formula	symmetry	system	functional	remark	result
interstitial C at the Σ7 (321)[-111] symmetric tilt grain boundary in CsCl-type RuAl	-	one solute atom per 1.00 nm²	r2SCAN	not checked against measurements	segregation energy at the most stable site, relative to an interstitial site in bulk RuAl (negative = favourable) -1.19 eV
wurtzite ZnO	P6_3mc	oxygen divacancy, N↑ − N↓ equivalent to 0 μB at q = +2 and 1 μB at q = +1	DD-r²SCAN + one-dimensional multiphonon theory with HSE06 coupling	one charge is never the lowest (negative U); from an extrapolated curve; near or past the s-wave limit, so it only shows fast capture; such values missed their lab check badly, and real capture can be far faster	σn(T = 300 K) for direct multiphonon capture of an electron at a defect of charge +2 2.5e-12 cm²
bare (100) face of TiN	-	reaction [C6H3N3]H* + RuO4 → [C6H3N3]ORuO2(OH)* at a full inhibitor layer of benzotriazole (bound by benzotriazole → C6H4N3* + ½ H2; 5.0 per nm²), less one molecule per cell,, lateral cell area 1.78 nm², under 10 Pa of gas	transition-state theory on rev-vdW-DF2//r²SCAN+rVV10	not checked against measurements; the adsorbed precursor is ionized, so this holds only at about one per cell; with estimated vibrations	lg(k/s⁻¹) for the reaction starting from the adsorbed state, 250 °C 3.3
MoO2Cl2 adsorbed on Si-precovered Mo(110) with 16.9 Si atoms per nm²	-	surface cell area 1.12 nm²	rev-vdW-DF2	the surface itself rearranges; the layer rearranges into a higher form than its reference, and a lower one may exist; a ligand has nearly left the adsorbed molecule	minimum bond length from adsorbed-species molybdenum to surface silicon 2.63 Å; minimum bond length from adsorbed-species oxygen to surface silicon 1.72 Å; longest Mo–Cl bond in the adsorbed species 2.34 Å; longest Mo–O bond in the adsorbed species 2.46 Å
amorphous SiO2 with one OH group per six Si atoms (Si36O75H6 model)	-	one H2O molecule	PBE0-D3(BJ) on r²SCAN+rVV10 geometries	not checked against measurements; the glass is a bond-switching model; in some cells a lower path may be missing	median permeation barrier over 5 cells (highest point on the lowest-barrier path through the glass, relative to the free gas) 0.21 eV; median percolation barrier for diffusion through 5 glass cells, each measured from its deepest site 0.89 eV
amorphous In-Zn oxide (In:Zn = 1:1)	-	Zn atom (bonded to 4 O at 1.94 to 2.04 Å), defect-free, quenched sample 4	LAK on r²SCAN geometries	such values missed their lab check; a learned potential made the glass	nuclear quadrupole coupling constant C_Q of ⁶⁷Zn 16.1 MHz
gaseous CuHCl⁺	-	singlet, rearranged, cation of: chlorohydridocopper	ωB97X-D3(BJ)	-	zero-point energy 0.231 eV
aqueous Si(SiH3)3–F + H2O reaction (Si–F cleavage, cluster model of Si following a halogen etch)	-	associative reaction in pure water with 6 more waters included explicitly	B3LYP-D4/C-PCM	this method missed its lab check	Gibbs free energy rise ΔG (25 °C, between the two barrier-defining points of ωB97M-V) 68.2 kJ/mol
NbPd2	Immm	(111) top surface, current along [1-10], single crystal with fully diffuse surfaces	r²SCAN + a Boltzmann size-effect model	not checked against measurements; its bulk resistivity comes from a calculation that missed its lab check	ρ(295 K) of a square wire, w = h = 5 nm 24.5 uOhm cm; ρ(295 K) of a square wire, w = h = 10 nm 17.4 uOhm cm; ρ(295 K) of a square wire, w = h = 20 nm 13.8 uOhm cm
surface reaction BN(ads) → B(ads) + N(ads) on Al-terminated Al3Ti(110)	-	-	optB88-vdW//rev-vdW-DF2	not checked against measurements; the surface itself rearranges	reaction energy at infinite separation of the adsorbed species 0.66 eV
aqueous conversion of [Bi(OH)3(H2O)] (seesaw, singlet) to [Bi(OH)3(H2O)2] (square pyramidal, singlet)	-	liquid water as the balancing species	ωB97M-V/SMD//B3LYP-D4 with 12 explicit outer waters and a learned potential's vibrations	not checked against measurements; unsure by about 10 kJ/mol	change in standard Gibbs free energy at 25 °C 4.0 kJ/mol
amorphous Al2O3 with 7.2 OH/nm²	-	reaction [C6H5S]* + Mo(CO)6 → [C6H5S]Mo(CO)5* + CO at a full inhibitor layer of benzenethiol (bound by PhSH + OH* → C6H5S* + H2O; 2.7 per nm²), less one molecule per cell,, lateral cell area 1.11 nm², under 10 Pa of gas	transition-state theory on optB88-vdW//r²SCAN+rVV10	not checked against measurements; one patch of a glass that a learned potential made; the slab has a lower form; with estimated vibrations	Arrhenius activation energy of the surface reaction starting from the adsorbed state at 250 °C 1.03 eV; lg(k/s⁻¹) for the reaction starting from the adsorbed state, 250 °C 3.2; log10 kr (reverse reaction, kr in s⁻¹) at 250 °C 6.8; base-10 logarithm of the reactive sticking coefficient, 250 °C -6.9